Q: What does r2SCAN+rVV10 give for Cu4HfTe4 (I-42m) (at 600 K)?
A: The κ_L along a is 1.8 W m⁻¹ K⁻¹, the κ_L along b is 1.8 W m⁻¹ K⁻¹ and the c-axis lattice thermal conductivity is 1.5 W m⁻¹ K⁻¹.

Task: estimate the DFT-r2SCAN result for CdGeAsP (Cc).
Answer: highest polar longitudinal optical phonon frequency 378 cm-1

Q: What does DFT-r2SCAN give for BaRh2Ge4S6 (Pbca) (at 300 K)?
A: The a-axis lattice thermal conductivity of a single 100 nm grain is 2.8 W m⁻¹ K⁻¹, the intragranular κ_lat along the b axis (grain size 100 nm) is 1.4 W m⁻¹ K⁻¹ and the phonon thermal conductivity in the c direction inside one 100 nm grain is 2.3 W m⁻¹ K⁻¹.

Q: What does DFT-r2SCAN give for zinc tantalate (P42/mnm)?
A: The Zn-projected mean phonon frequency is 159 cm-1, the Ta-projected mean phonon frequency is 166 cm-1 and the O-projected mean phonon frequency is 451 cm-1.

Task: estimate the r2SCAN+rVV10 result for Cs2Ge2S5 (C2/c).
Answer: per-axis rms displacement of Cs atoms from equilibrium at 298 K 0.177 Å, per-axis rms displacement of Ge atoms from equilibrium at 298 K 0.141 Å and per-axis rms displacement of S atoms from equilibrium at 298 K 0.163 Å

Task: estimate the r2SCAN+rVV10 result for γ′-gallium selenide (at 300 K).
Answer: median speed of heat-carrying phonons along the lowest-κ direction 1.1 km s⁻¹ and median phonon lifetime (heat-carrying modes, minimum-κ direction) 94 ps

Task: estimate the DFT-r2SCAN result for pyrochlore Tm2Ru2O7 (at 600 K).
Answer: ω at 50% κ_ph accumulation (100 nm grains) 58 cm-1 and ω at 90% κ_ph accumulation (100 nm grains) 379 cm-1

Task: estimate the r2SCAN and HSE06 result for Y2Cu(SO4)2(TeO3)2 (P-1).
Answer: highest polar longitudinal optical phonon frequency 1252 cm-1

Q: What does DFT-r2SCAN give for SrRu3O12 (R3c)?
A: The minimum Ru–O interatomic distance is 1.68 Å and the minimum Sr–O interatomic distance is 2.52 Å.

Task: estimate the DFT-r2SCAN result for KCaBe2(BO3)2F (P-31c).
Answer: highest polar longitudinal optical phonon frequency 1402 cm-1

Task: estimate the PBEsol on HSE06 bands with spin–orbit coupling result for holes in CdAs2 (I4122) (remark: Along at least one direction, the mobility isn't converged; The power factor isn't converged with the carriers' mesh of wavevectors).
Answer: effective density of states (300 K) 0.95 ×10¹⁹ per cm³, modeled Seebeck coefficient at a carrier concentration of 1 × 10¹⁸ cm⁻³ and 300 K 400 μV K⁻¹, modeled maximum power factor at room temperature 11 μW/(cm K²), optical permittivity ε_opt 13.2, static dielectric constant ε_0 19.3 and phonon cutoff energy 32 meV

Task: estimate the DFT-r2SCAN result for Ca5MnS6 (C2/m) (remark: without LO-TO splitting).
Answer: highest phonon wavenumber at q = 0 (without LO–TO splitting) 283 cm-1